compound & space group & system & theory & remark & result & experiment \\
\hline
FeMnNi5Pd & Immm, orthorhombic & - & DFT-PBEsol & - & lattice parameter a 5.057 angstrom; cell length b 5.060 angstrom; lattice parameter c 7.100 angstrom; crystal density 9.335 g/cc; mean nearest-neighbor separation 2.520 angstrom; shortest bond length from Ni to its first coordination sphere 2.520 angstrom & - \\
Mn2Fe3 & Fmmm & +2.4% uniaxial strain along [010] & PET-OMat-S (machine-learned potential) & - & E(ε) − E(0) 4.221 meV per atom; uniaxial stress σ (positive in tension) 5.054 GPa & - \\
AgAl3Cu2 & P2/m, monoclinic & [100]–[010] shear strain: +0.75% & DFT-PBEsol & doubtful & shearing stress 0.234 GPa & - \\
LuGaO3 & R3c & - & MACE-MPA-0 (machine-learned potential) & without LO-TO splitting & highest Γ-point phonon frequency 615 cm⁻¹ & - \\
La5O9Y & P3m1, trigonal & [0001]–[1-100] shear strain: +4.5% & DFT-PBE & doubtful & hole conductivity effective mass (directional harmonic mean) 4.199 mₑ & - \\
Ca2O6SnTi & I4/m, tetragonal & - & DFT (LDA) & - & crystal density 4.955 g/cc; mean nearest-neighbor separation 2.032 angstrom; lattice parameter a 5.401 angstrom; lattice parameter c 7.875 angstrom; average of the 12 shortest interatomic distances from the Ca site 2.747 angstrom & - \\
rocksalt LaP & Fm-3m, cubic & under biaxial strain of +1.5% in the (001) plane & PBE+D3(BJ) & - & lowest zone-center optical phonon frequency (negative if imaginary) 157.8 cm⁻¹ & - \\
ordered KSn0.5Ge0.5Cl3 & P4/mmm, tetragonal & under 4 GPa pressure & HSE06+D3(BJ) & - & calculated Eg 0.00 eV & - \\
MoSe6SnV & P3m1, trigonal & - & rev-vdW-DF2 & - & cell volume per atom 22.1 Å³/atom & - \\
Ag2BrPPb & Cmmm, orthorhombic & - & DFT-PBE & - & cell volume per atom 26.0 Å³/atom & - \\
Li2Nb2O7Pb & I4/mmm, tetragonal & - & r2SCAN+rVV10 & - & electron effective mass 0.47 mₑ & - \\
ScIn2GaO6 & R-3 & R-3 order with 100% unlike pairs & DFT-PBE & - & cell volume per atom 12.1 Å³/atom & - \\
Co7Ge6Hf4 & Im-3m, cubic & under biaxial strain of -0.75% in the (110) plane & PET-OMat-S (machine-learned potential) & - & E(ε) − E(0) 1.774 meV per atom; average in-plane stress (σxx + σyy)/2 (tensile > 0) -2.705 GPa & - \\
BGaP2 & P-4m2, tetragonal & - & DFT (LDA) & - & cell volume per atom 15.4 Å³/atom & - \\
Cd5STe4 & R3m & +1.6% uniaxial strain along [11-20], other dimensions held & DFT-PBEsol & - & calculated Eg 0.23 eV & - \\
CuZr & Cm, monoclinic & uniaxially strained by +2.4% along [100] & DFT-PBEsol & - & longest center-to-vertex distance in the Zr coordination polyhedron 3.355 angstrom; average transverse strain -0.885 % & - \\
ordered Ge0.5Si2.5N4 & Pm, monoclinic & under biaxial strain of +1% in the (001) plane & HSE06@PBE & - & calculated minimum direct band gap 5.699 eV & - \\
ordered GeSe0.5Te0.5 & - & two-dimensional crystal, biaxial in-plane strain ε = +1% & rev-vdW-DF2 & - & calculated Eg 0.70 eV & - \\
hexagonal WO3 & P6/mmm & at 1.5 GPa & DFT (LDA) & - & electron effective mass 0.24 mₑ & WO3 (P21/c) at ambient pressure: electron mass = 0.9 m_e (298 K, approximate value) \\
ordered Mo0.25W0.75Si2 & C2/m, monoclinic & - & MACE-MPA-0 (machine-learned potential) & - & lowest zone-center optical phonon frequency (negative if imaginary) 104.5 cm⁻¹ & - \\
O6Pb2SnZr & P4/mmm, tetragonal & - & MACE-MPA-0 (machine-learned potential) & - & formation energy per atom -2.03 eV per atom & - \\
AuCd4CuLi2 & R3m, rhombohedral & - & DFT-PBEsol & - & calculated Eg 0.00 eV & - \\
rutile VO2 & P42/mnm & -1% uniaxial strain along [100] & PET-OMat-S (machine-learned potential) & - & E(ε) − E(0) 0.533 meV per atom; uniaxial stress σ (positive in tension) -1.729 GPa & - \\
Cu2HgO4Si & P-3m1, trigonal & - & rVV10 & - & electronic density of states near the Fermi level (within about 0.2 eV) 0.419 states/eV per atom; spin polarization ratio near the Fermi energy -36.20 %; largest atomic spin magnetic moment 0.143 μ_B & - \\